Calculated properties

tetragonal Al2Ba3Hf3N2 [P-4m2] was studied in PBE, where its average DOS within approximately ±0.2 eV of the Fermi level equals 0.678 states/eV per atom. monoclinic Nb2Ru5Ta3 [P2/m] was studied in PBE, where its average DOS within approximately ±0.2 eV of the Fermi level equals 0.609 states/eV per atom. hexagonal Al3Cu [P-6m2] was studied in PBEsol, where its average DOS within approximately ±0.2 eV of the Fermi level equals 0.340 states/eV per atom. Within PBE, cubic Co2FeMg [Fm-3m] is found to have an average DOS within approximately ±0.2 eV of the Fermi level of 0.764 states/eV per atom, an avg. Fermi velocity v_F of 2.485 10⁵ m/s, a spin polarization near the Fermi level of -51.50 %, a polycrystalline shear modulus in the Voigt-Reuss-Hill approximation of 65.05 GPa, a Young's modulus E in the Hill approximation of 168.8 GPa and an elastic tensor component C11 of 185.9 GPa. Within r²SCAN, B27 titanium monosilicide (uniaxially strained by -1% along [010]) is found to have an average DOS within approximately ±0.2 eV of the Fermi level of 0.287 states/eV per atom, a strain energy per atom of 1.115 meV/atom and a longitudinal stress in uniaxial tension (+) or compression (−) of -2.282 GPa. hexagonal close-packed zinc (under biaxial strain of +1.5% in the (11-20) plane) was studied in PBEsol, where its average DOS within approximately ±0.2 eV of the Fermi level equals 0.191 states/eV per atom, its avg. Fermi velocity v_F equals 14.01 10⁵ m/s, its strain energy per atom equals 3.103 meV/atom and its half-trace of the in-plane stress tensor (compression negative) equals 2.878 GPa. Within PBEsol, tetragonal S5SiW [I4mm] is found to have an average DOS within approximately ±0.2 eV of the Fermi level of 0.453 states/eV per atom. Within LDA, CsPdIn [F-43m] (at 1.5 GPa) is found to have an average DOS within approximately ±0.2 eV of the Fermi level of 0.401 states/eV per atom and an avg. Fermi velocity v_F of 3.841 10⁵ m/s. monoclinic Nb2ReV [P2/m] was studied in LDA (VWN), where its average DOS within approximately ±0.2 eV of the Fermi level equals 0.739 states/eV per atom and its avg. Fermi velocity v_F equals 5.178 10⁵ m/s. HfTi2N3 [P-3m1] was studied in LDA, where its average DOS within approximately ±0.2 eV of the Fermi level equals 0.362 states/eV per atom. monoclinic Ge4SiSn5 [Cm] (+3% strain along the [010] axis, no transverse cell relaxation) was studied in revTPSS, where its average DOS within approximately ±0.2 eV of the Fermi level equals 0.082 states/eV per atom, its strain energy per atom equals 7.095 meV/atom and its longitudinal stress in uniaxial tension (+) or compression (−) equals 2.605 GPa. Within PBEsol, cubic AgTi3 [Pm-3m] (under biaxial strain of +1% in the (001) plane) is found to have an average DOS within approximately ±0.2 eV of the Fermi level of 1.870 states/eV per atom and an avg. Fermi velocity v_F of 1.565 10⁵ m/s. A two-dimensional structure of tantalum disulfide was studied in r²SCAN, where its average DOS within approximately ±0.2 eV of the Fermi level equals 0.512 states/eV per atom and its average two-dimensional elastic modulus E_2D equals 97.34 N/m. Within rev-vdW-DF2, trigonal Pt3Se4Te2 [P3m1] (under biaxial strain of -1% in the (0001) plane) is found to have an average DOS within approximately ±0.2 eV of the Fermi level of 0.347 states/eV per atom, a strain energy per atom of 2.249 meV/atom and a half-trace of the in-plane stress tensor (compression negative) of -1.637 GPa. Within PBE, hexagonal AuNiSn2 [P-6m2] (under biaxial strain of -3.6% in the (0001) plane) is found to have an average DOS within approximately ±0.2 eV of the Fermi level of 0.386 states/eV per atom, a strain energy per atom of 23.81 meV/atom and a half-trace of the in-plane stress tensor (compression negative) of -4.904 GPa. Within PBEsol, La2Al3In [Pmm2] (+1% biaxial strain in the (001) plane) is found to have an average DOS within approximately ±0.2 eV of the Fermi level of 0.546 states/eV per atom, a strain energy per atom of 2.024 meV/atom and a half-trace of the in-plane stress tensor (compression negative) of 1.331 GPa. tetragonal AsLa2O2 [I4/mmm] was studied in WC, where its average DOS within approximately ±0.2 eV of the Fermi level equals 0.229 states/eV per atom. rocksalt indium antimonide [Fm-3m] was studied in SCAN, where its average DOS within approximately ±0.2 eV of the Fermi level equals 0.597 states/eV per atom and its avg. Fermi velocity v_F equals 10.57 10⁵ m/s. Within PBE, trigonal MoReS2Se2 [P3m1] is found to have an average DOS within approximately ±0.2 eV of the Fermi level of 0.472 states/eV per atom. Within PBE, CuSnO2 [I4mm] is found to have an average DOS within approximately ±0.2 eV of the Fermi level of 0.594 states/eV per atom, an avg. Fermi velocity v_F of 2.914 10⁵ m/s and a spin polarization near the Fermi level of -8.34 %. orthorhombic GeSnV2 [Pmmm] (pressurized to 4 GPa) was studied in BLYP, where its average DOS within approximately ±0.2 eV of the Fermi level equals 0.833 states/eV per atom and its avg. Fermi velocity v_F equals 3.617 10⁵ m/s. orthorhombic copper gallium oxide [Cmc2_1] ((001) plane strained biaxially by +1.5%, remaining dimensions unchanged) was studied in rev-vdW-DF2, where its average DOS within approximately ±0.2 eV of the Fermi level equals 0.418 states/eV per atom, its strain energy per atom equals 3.718 meV/atom and its half-trace of the in-plane stress tensor (compression negative) equals 3.344 GPa. RuIrSi4 [P4/mmm] (on the lattice of RuCoSi4) was studied in PBEsol, where its average DOS within approximately ±0.2 eV of the Fermi level equals 0.486 states/eV per atom. orthorhombic Ag3Mn [Pmm2] was studied in PBEsol, where its average DOS within approximately ±0.2 eV of the Fermi level equals 0.488 states/eV per atom, its spin polarization near the Fermi level equals -40.45 % and its largest on-site spin moment equals 3.693 μB. Within LDA, rhombohedral CoNiO2 [R-3m] (remark: doubtful) is found to have an average DOS within approximately ±0.2 eV of the Fermi level of 0.457 states/eV per atom. tetragonal O6TiWYb [P4mm] (lattice parameters set to YbHfWO6 values) was studied in PBEsol (remark: 4f levels left out), where its average DOS within approximately ±0.2 eV of the Fermi level equals 0.779 states/eV per atom. Within LDA, hexagonal BN2Sb [P-6m2] is found to have an average DOS within approximately ±0.2 eV of the Fermi level of 0.449 states/eV per atom and an avg. Fermi velocity v_F of 4.841 10⁵ m/s. tetragonal CoFe6Pt [P4/mmm] (uniaxially strained by -1% along [110]) was studied in revPBE, where its average DOS within approximately ±0.2 eV of the Fermi level equals 0.618 states/eV per atom, its spin polarization near the Fermi level equals -46.56 % and its largest on-site spin moment equals 2.722 μB. Within PBE, FePd3 [P4/mmm] (on the lattice of FeCo3) is found to have an average DOS within approximately ±0.2 eV of the Fermi level of 0.909 states/eV per atom, an avg. Fermi velocity v_F of 4.291 10⁵ m/s, a spin polarization near the Fermi level of 18.87 % and a largest on-site spin moment of 2.369 μB. Experimentally, unstrained FePd3 (Pm-3m) has an ordered moment of 3 μB (for Fe, atomically ordered, neutron diffraction). orthorhombic CoHSe2 [Cmcm] (lattice parameters set to HFeSe2 values) was studied in LDA, where its average DOS within approximately ±0.2 eV of the Fermi level equals 0.408 states/eV per atom. Within vdW-DF-C09, AgGaO2 [P4/mmm] is found to have an average DOS within approximately ±0.2 eV of the Fermi level of 0.261 states/eV per atom and an avg. Fermi velocity v_F of 2.127 10⁵ m/s. Within LDA, tetragonal CN2Zr4 [I4/mmm] is found to have an average DOS within approximately ±0.2 eV of the Fermi level of 0.505 states/eV per atom.